According to r2SCAN meta-GGA, neutral Vac_C (site 1 of 2) in Ti7HfC2N2 (No. 25) (36 atoms/cell) has a N(E) within ~0.4 eV of E_F of 0.581 states/eV per atom.
According to r2SCAN+rVV10, Ga_B (9-fold site) in Fe3B4 (No. 71) (substituted fraction x = 1/20) has a N(E) within ~0.4 eV of E_F of 0.440 states/eV per atom, a spin polarisation in the vicinity of the Fermi level of -31.83 %, a net spin magnetisation per cell of 27.41 μB and a maximum local spin moment of 2.221 μB.
According to r2SCAN+SOC, CrMoFe (Cmmm) (remark: doubtful) has a N(E) within ~0.4 eV of E_F of 0.641 states/eV per atom, a maximum local spin moment of 2.742 μB and a max. abs. orbital moment on a single atom of 0.049 μB.
At the DFT (PBEsol) level, Ag_Ir in AlIr2Mo (No. 123) (substituted fraction x = 1/16) shows a N(E) within ~0.4 eV of E_F of 0.419 states/eV per atom.
According to HSE06 hybrid DFT, BiZnTi6 (No. 200) has a N(E) within ~0.4 eV of E_F of 1.042 states/eV per atom.
According to r2SCAN+rVV10, Sn substituting for Al (11-fold site) in Pt2Al3 (P-3m1) (1 in 27) has a N(E) within ~0.4 eV of E_F of 0.170 states/eV per atom.
At the DFT (PBEsol) level, neutral Vac_Ga in GaZn2Ru4Ge (No. 123) (32 atoms/cell) shows a N(E) within ~0.4 eV of E_F of 1.094 states/eV per atom.
According to HSE06 hybrid DFT, neutral Vac_Al in AlGaBa2 (No. 160) (28 atoms/cell) has a N(E) within ~0.4 eV of E_F of 0.706 states/eV per atom.
At the HISS level, neutral Vac_Pd (site 1 of 3) in ZnPd4Y2Si3 (No. 115) (30 atoms/cell) shows a N(E) within ~0.4 eV of E_F of 0.381 states/eV per atom.
According to HSE06+D3(BJ), neutral Ca_i in Cu2Ca3O4Br2 (No. 139) (33 atoms/cell) has a N(E) within ~0.4 eV of E_F of 0.082 states/eV per atom.
According to DFT-LDA, MnAu2Ag (I-4m2) has a N(E) within ~0.4 eV of E_F of 0.429 states/eV per atom, a spin polarisation in the vicinity of the Fermi level of -34.73 % and a maximum local spin moment of 4.123 μB.
According to DFT-LDA, W_Ni in A15 NiV3 (substituted fraction x = 1/8) has a N(E) within ~0.4 eV of E_F of 1.249 states/eV per atom.
At the DFT (PBEsol) level, Sn6Ge5Si (No. 156) shows a N(E) within ~0.4 eV of E_F of 0.203 states/eV per atom.
According to DFT (PBEsol), TaRu2Pt (P4/mmm) has a N(E) within ~0.4 eV of E_F of 0.771 states/eV per atom.
According to r2SCAN meta-GGA, neutral Vac_S (site 1 of 10) in NbSn3TiS10 (No. 156) (45 atoms/cell) has a N(E) within ~0.4 eV of E_F of 0.222 states/eV per atom.
At the HSE06 hybrid DFT level, neutral Vac_Ag (site 1 of 5) in Al3InAg12 (No. 123) (32 atoms/cell) shows a N(E) within ~0.4 eV of E_F of 0.280 states/eV per atom.
According to HSE06 hybrid DFT, Pt2WGe3 (No. 26) has a N(E) within ~0.4 eV of E_F of 0.176 states/eV per atom.
At the r2SCAN meta-GGA level, IrZr3 (No. 223) shows a N(E) within ~0.4 eV of E_F of 1.145 states/eV per atom.
At the DFT (PBEsol) level, Ag2SiO3 (Pmmn) shows a N(E) within ~0.4 eV of E_F of 0.181 states/eV per atom, a G_H of 30.23 GPa, a VRH Young's modulus of 83.45 GPa, a highest Γ-point phonon frequency of the simulation cell of 1047 cm-1, a Poisson's ratio (Hill) of 0.380 and a longitudinal acoustic velocity (polycrystalline average) of 4.938 km/s.
According to DFT (PBEsol), neutral Vac_Y (next to 12 Cu, 1 Mg and 3 Y) in Cu8Y3Mg (No. 8) (36 atoms/cell) has a N(E) within ~0.4 eV of E_F of 0.613 states/eV per atom.
According to v2-sregTM, neutral Vac_Be (10-fold site) in Zr2Be17 (No. 166) (38 atoms/cell) has a N(E) within ~0.4 eV of E_F of 0.187 states/eV per atom.
At the rMS-RPBEl level, La2AgGa2 (C2/m) shows a N(E) within ~0.4 eV of E_F of 0.822 states/eV per atom.
At the optB86b-vdW level, a neutral Pt vacancy (next to 8 Al, 1 Ni, 4 Pt and 1 Ru) in RuPt2Ni2Al5 (P4mm) (40-atom cell) shows a N(E) within ~0.4 eV of E_F of 0.415 states/eV per atom.
According to HSEsol, a neutral O vacancy (site 1 of 2) in Zr2O (P-31m) (27-atom cell) (remark: doubtful: the average over energy may be far from the value at the Fermi level itself, and can even change the other way) has a N(E) within ~0.4 eV of E_F of 0.336 states/eV per atom.